Calculated properties

| formula | space group | method | result |
|---|---|---|---|
| Mn4SiSb2 | I4/mcm | r²SCAN | mean atoms-in-molecules (AIM) basin volume for Mn 12.7 Å^3; mean atoms-in-molecules (AIM) basin volume for Si 15.8 Å^3; mean atoms-in-molecules (AIM) basin volume for Sb 28.2 Å^3 |
| Sc5Pt4Sn | P4/mmm | r²SCAN | mean atoms-in-molecules (AIM) basin volume for Sc 10.6 Å^3; mean atoms-in-molecules (AIM) basin volume for Pt 25.7 Å^3; mean atoms-in-molecules (AIM) basin volume for Sn 31.8 Å^3 |
| Cs2Rh2NpS6 | C2/m | r2SCAN+rVV10 | mean atoms-in-molecules (AIM) basin volume for Cs 34.5 Å^3; mean atoms-in-molecules (AIM) basin volume for Rh 14.2 Å^3; mean atoms-in-molecules (AIM) basin volume for Np 18.8 Å^3; mean atoms-in-molecules (AIM) basin volume for S 25.4 Å^3 |
| Ni3Pt12Al | P4/mmm | r²SCAN | mean atoms-in-molecules (AIM) basin volume for Ni 9.9 Å^3; mean atoms-in-molecules (AIM) basin volume for Pt 16.3 Å^3; mean atoms-in-molecules (AIM) basin volume for Al 4.9 Å^3 |
| Nb3Rh2Ir3 | Immm | r²SCAN | mean atoms-in-molecules (AIM) basin volume for Nb 12.3 Å^3; mean atoms-in-molecules (AIM) basin volume for Rh 15.1 Å^3; mean atoms-in-molecules (AIM) basin volume for Ir 18.5 Å^3 |
| KPrF4 | Pnma | r²SCAN | mean atoms-in-molecules (AIM) basin volume for K 18.5 Å^3; mean atoms-in-molecules (AIM) basin volume for Pr 16.0 Å^3; mean atoms-in-molecules (AIM) basin volume for F 14.4 Å^3 |
| ordered AgGa1.5Al0.5 | C2/m | r²SCAN | mean atoms-in-molecules (AIM) basin volume for Ag 19.7 Å^3; mean atoms-in-molecules (AIM) basin volume for Ga 18.7 Å^3; mean atoms-in-molecules (AIM) basin volume for Al 12.3 Å^3 |
| Cu5CrCl12 | C2/m | r2SCAN+U+rVV10 | mean atoms-in-molecules (AIM) basin volume for Cu 11.0 Å^3; mean atoms-in-molecules (AIM) basin volume for Cr 9.0 Å^3; mean atoms-in-molecules (AIM) basin volume for Cl 25.8 Å^3 |
| Ca4MgAu | C2/c | r²SCAN | mean atoms-in-molecules (AIM) basin volume for Ca 21.3 Å^3; mean atoms-in-molecules (AIM) basin volume for Mg 68.7 Å^3; mean atoms-in-molecules (AIM) basin volume for Au 47.1 Å^3 |
| TcBr4 | Pbca | r2SCAN+rVV10 | mean atoms-in-molecules (AIM) basin volume for Tc 14.0 Å^3; mean atoms-in-molecules (AIM) basin volume for Br 32.4 Å^3 |
| LaSc4Ag5 | P4/mmm | r²SCAN | mean atoms-in-molecules (AIM) basin volume for La 24.6 Å^3; mean atoms-in-molecules (AIM) basin volume for Sc 12.2 Å^3; mean atoms-in-molecules (AIM) basin volume for Ag 27.8 Å^3 |
| Mg2Ir3PtSi4 | P-4m2 | r²SCAN | mean atoms-in-molecules (AIM) basin volume for Mg 6.2 Å^3; mean atoms-in-molecules (AIM) basin volume for Pt 21.8 Å^3; mean atoms-in-molecules (AIM) basin volume for Ir 27.1 Å^3; mean atoms-in-molecules (AIM) basin volume for Si 10.6 Å^3 |